DFT results

| Formula | Symmetry | lab value | Theory | Shear elastic modulus [GPa] | E-modulus [GPa] |
|---|---|---|---|---|---|
| orthorhombic Ba$_{2}$Fe$_{2}$O$_{5}$ (dibarium ferrite) | Cccm, no. 66 | - | r2SCAN+U | 55 | 142 |
| orthorhombic Rh$_{2}$S$_{3}$ (rhodium(III) sulfide) | Pbcn, no. 60 | - | r2SCAN+rVV10 | 89 | 226 |
| hexagonal Mg$_{4}$CdS$_{5}$ | P6$_{3}$/mmc, no. 194 | - | r2SCAN+rVV10 | 42 | 107 |
| monoclinic CaRh$_{3}$As$_{2}$ | C2/m, no. 12 | - | r²SCAN | 64 | 168 |
| PdIn2O4 | Immm | - | r2SCAN+rVV10 | 36 | 101 |
| Ti2V2Mo6ZnGe3C8 | Aem2 | - | r²SCAN | 128 | 323 |
| Ir3Sb2Te6 | R-3 | - | r²SCAN | 42 | 106 |
| rhombohedral Ca$_{4}$CdO$_{5}$ | R$\bar{3}$m, no. 166 | - | r2SCAN+rVV10 | 74 | 186 |
| trigonal Al$_{7}$P$_{5}$Se$_{3}$ | P3m1, no. 156 | - | r2SCAN+rVV10 | 40 | 101 |
| trigonal CaPbBi$_{2}$Te$_{5}$ | P3m1, no. 156 | - | r²SCAN | 9 | 23 |
| monoclinic Li$_{2}$Ni$_{2}$Ga$_{3}$ | C2/m, no. 12 | - | r²SCAN | 44 | 115 |
| tetragonal Na$_{2}$MgAlGe$_{2}$ | P$\bar{4}$m2, no. 115 | - | r²SCAN | 24 | 59 |
| orthorhombic NiPd$_{3}$Si$_{4}$ | Pmc2$_{1}$, no. 26 | - | r²SCAN | 72 | 190 |
| monoclinic CsRu$_{3}$O$_{6}$ | P2$_{1}$/m, no. 11 | - | r2SCAN+U | 22 | 57 |
| cubic nickel diphosphide | - | - | r²SCAN | 120 | 287 |
| monoclinic Sc$_{2}$Ge$_{3}$Br$_{12}$ | Pm, no. 6 | - | r2SCAN+rVV10 | 9 | 24 |
| trigonal NiPd$_{4}$Cu | P$\bar{3}$m1, no. 164 | - | r²SCAN | 67 | 178 |
| tetragonal Ag$_{8}$PbMg$_{25}$In$_{6}$Te$_{40}$ | P$\bar{4}$, no. 81 | - | r2SCAN+rVV10 | 12 | 34 |
| monoclinic La$_{2}$Ce$_{3}$N$_{6}$ | C2/m, no. 12 | - | r²SCAN | 42 | 111 |
| monoclinic LaAlS$_{3}$ | C2/c, no. 15 | - | r2SCAN+rVV10 | 22 | 59 |
| orthorhombic Mn$_{2}$Fe$_{3}$AlB$_{4}$ | Pmmm, no. 47 | - | r²SCAN | 153 | 373 |
| monoclinic Ta$_{2}$O$_{5}$ (tantala) | P2/m, no. 10 | Ta2O5 (phase not stated): shear modulus 58 GPa (effective C44 of textured sputtered film, surface acoustic waves), Young's modulus 144 GPa (film, dual ion beam sputtered, after annealing) | r²SCAN | 76 | 202 |
| orthorhombic ErScS$_{3}$ | Pnma, no. 62 | - | r²SCAN | 39 | 102 |
| trigonal Cr$_{3}$TiS$_{6}$ | P$\bar{3}$1c, no. 163 | - | r²SCAN | 53 | 128 |